According to PBE, ordered GaAs₀.₅P₀.₅ (P4̄m2) has a lattice constant a of 3.977 angstrom, a length of lattice vector c of 11.24 angstrom, a mass per unit volume of 4.581 g cm⁻³, a mean distance to the closest neighbouring atom of 2.428 angstrom and a mean separation ⟨d⟩ between gallium and its 4 closest neighbors of 2.436 angstrom.
According to PBE, HfZrNbN₃ (P3m1) has a lattice constant a of 3.204 angstrom, a length of lattice vector c of 7.801 angstrom, a mass per unit volume of 9.690 g cm⁻³, a mean distance to the closest neighbouring atom of 2.242 angstrom and a mean separation ⟨d⟩ between hafnium and its 6 closest neighbors of 2.249 angstrom.
At the rev-vdW-DF2 level, palladous bromide (R3̄m) shows a lattice constant a of 3.817 angstrom, a length of lattice vector c of 17.07 angstrom, a mass per unit volume of 6.156 g cm⁻³, a mean distance to the closest neighbouring atom of 2.652 angstrom and a mean separation ⟨d⟩ between bromine and its 3 closest neighbors of 2.652 angstrom. In the lab, PdBr2 (P21/c) shows a density of 5.17 g/cm³ (289 K).
According to PBEsol, VNbO₄ (I4̄m2) has a lattice constant a of 3.857 angstrom, a length of lattice vector c of 9.642 angstrom, a mass per unit volume of 4.812 g cm⁻³, a mean distance to the closest neighbouring atom of 1.969 angstrom and a mean separation ⟨d⟩ between niobium and its 6 closest neighbors of 1.980 angstrom.
At the PBEsol level, TiTaRu₂ (P4/mmm) shows a lattice constant a of 3.064 angstrom, a length of lattice vector c of 6.300 angstrom, a mass per unit volume of 12.10 g cm⁻³, a mean distance to the closest neighbouring atom of 2.660 angstrom and a mean separation ⟨d⟩ between tantalum and its 14 closest neighbors of 2.878 angstrom.
According to PBEsol, RbAu₃PI (P3m1) has a lattice constant a of 5.872 angstrom, a length of lattice vector c of 6.239 angstrom, a mass per unit volume of 7.436 g cm⁻³ and a mean distance to the closest neighbouring atom of 2.591 angstrom.
According to PBE, LuSbN₂F₂ (P4̄m2) has a lattice constant a of 3.669 angstrom, a length of lattice vector c of 5.755 angstrom, a mass per unit volume of 7.777 g cm⁻³, a mean distance to the closest neighbouring atom of 2.108 angstrom and a mean separation ⟨d⟩ between nitrogen and its 2 closest neighbors of 2.135 angstrom.
At the PBE+D3(BJ) level, a two-dimensional crystal of tungsten(IV) sulfide (two monolayers stacked with a 180° twist, sulfur above tungsten) shows a lattice constant a of 3.156 angstrom, a mean distance to the closest neighbouring atom of 2.409 angstrom, a thickness excluding van der Waals radii of 9.236 angstrom and a vertical separation of the two layer centers of 6.084 angstrom.
At the PBE+D3(BJ) level, a two-dimensional crystal of ordered InSe₀.₅S₀.₅ (two monolayers stacked with a 180° twist, selenium above sulfur) shows a lattice constant a of 3.933 angstrom, a mean distance to the closest neighbouring atom of 2.593 angstrom, a thickness excluding van der Waals radii of 14.22 angstrom and a vertical separation of the two layer centers of 8.932 angstrom.
At the PBE+D3(BJ) level, a two-dimensional crystal of Sb₂SeTe₂ shows a lattice constant a of 4.160 angstrom, a mean distance to the closest neighbouring atom of 2.947 angstrom and a thickness excluding van der Waals radii of 7.286 angstrom.
According to PBE+D3(BJ), a two-dimensional crystal of Zn₂AsBr (2L, parallel, top-layer Br over bottom-layer As) has a lattice constant a of 4.116 angstrom, a mean distance to the closest neighbouring atom of 2.447 angstrom, a thickness excluding van der Waals radii of 10.88 angstrom and a vertical separation of the two layer centers of 7.265 angstrom.
At the PBE+D3(BJ) level, a two-dimensional crystal of niobium(IV) sulfide (bilayer, 0° twist, S atop S) shows a lattice constant a of 3.306 angstrom, a mean distance to the closest neighbouring atom of 2.467 angstrom, a thickness excluding van der Waals radii of 9.492 angstrom and a vertical separation of the two layer centers of 6.354 angstrom.
At the PBEsol level, InGa₂AsSb₂ (P3m1) shows a lattice constant a of 4.322 angstrom, a length of lattice vector c of 10.57 angstrom, a mass per unit volume of 5.563 g cm⁻³, a mean distance to the closest neighbouring atom of 2.580 angstrom and a mean separation ⟨d⟩ between arsenic and its 4 closest neighbors of 2.596 angstrom.
At the PBE+D3(BJ) level, a two-dimensional crystal of WSSe (2L, parallel, top-layer S over bottom-layer Se) shows a lattice constant a of 3.217 angstrom, a mean distance to the closest neighbouring atom of 2.454 angstrom, a thickness excluding van der Waals radii of 10.10 angstrom and a vertical separation of the two layer centers of 6.836 angstrom.
At the PBE+D3(BJ) level, a sheet of Al2SeS (two layers, turned 180°, Se over S) shows a lattice constant a of 3.635 angstrom, a mean distance to the closest neighbouring atom of 2.383 angstrom, a thickness excluding van der Waals radii of 13.37 angstrom and a vertical separation of the two layer centers of 8.546 angstrom.
At the r²SCAN+rVV10 level, a two-dimensional crystal of iron dibromide shows a lattice constant a of 3.701 angstrom, a mean distance to the closest neighbouring atom of 2.605 angstrom and a thickness excluding van der Waals radii of 2.982 angstrom.
According to PBE+D3(BJ), a two-dimensional crystal of SbGaSe₂S has a lattice constant a of 3.822 angstrom, a mean distance to the closest neighbouring atom of 2.625 angstrom and a thickness excluding van der Waals radii of 6.330 angstrom.
At the PBE level, diamond cubic elemental silicon shows a lattice constant a of 5.475 angstrom, a mass per unit volume of 2.273 g cm⁻³, a mean distance to the closest neighbouring atom of 2.371 angstrom and a mean separation ⟨d⟩ between silicon and its 4 closest neighbors of 2.371 angstrom. In the lab, it shows a = 5.43 Å (diamond, 300 K) and a density of 2329 kg/m³ (diamond cubic, 298 K).
At the PBE+D3(BJ) level, a two-dimensional crystal of tantalum(IV) selenide (bilayer, 0° twist, Se atop Se) shows a lattice constant a of 3.432 angstrom, a mean distance to the closest neighbouring atom of 2.598 angstrom, a thickness excluding van der Waals radii of 10.21 angstrom and a vertical separation of the two layer centers of 6.840 angstrom.
According to r2SCAN, cubic perovskite lanthanum aluminium oxide has a lattice constant a of 3.787 angstrom, a mass per unit volume of 6.539 g cm⁻³, a mean distance to the closest neighbouring atom of 2.050 angstrom and a mean separation ⟨d⟩ between aluminum and its 6 closest neighbors of 1.894 angstrom. Experimentally, it has a = 3.78 Å (perovskite). Experimentally, LaAlO3 (perovskite, R-3c) has a density of 6.532 g/cm³ (from unit-cell volume).
At the r2SCAN level, Ru2RhNiAl4 (Pmm2) shows a lattice constant a of 3.010 angstrom, a b-axis length of 4.133 angstrom, a length of lattice vector c of 8.299 angstrom, a mass per unit volume of 7.587 g cm⁻³, a mean distance to the closest neighbouring atom of 2.523 angstrom and a mean separation ⟨d⟩ between ruthenium and its 8 closest neighbors of 2.552 angstrom.
At the r2SCAN level, TiNbRe2 (C2/m) shows a lattice constant a of 5.487 angstrom, a b-axis length of 8.775 angstrom, a length of lattice vector c of 2.770 angstrom, a mass per unit volume of 13.66 g cm⁻³, a mean distance to the closest neighbouring atom of 2.696 angstrom and a conventional unit cell angle β of 110.7 deg.
At the PBE+D3(BJ) level, a sheet of Al2TeSe (two layers, parallel, Se over Te) shows a lattice constant a of 3.898 angstrom, a mean distance to the closest neighbouring atom of 2.549 angstrom, a thickness excluding van der Waals radii of 14.02 angstrom and a vertical separation of the two layer centers of 8.993 angstrom.
According to PBE, CoCuAs₄ (P1̄) has a lattice constant a of 3.600 angstrom, a b-axis length of 5.171 angstrom, a length of lattice vector c of 6.056 angstrom, a mass per unit volume of 6.594 g cm⁻³, a mean distance to the closest neighbouring atom of 2.353 angstrom and a mean separation ⟨d⟩ between arsenic and its 4 closest neighbors of 2.435 angstrom.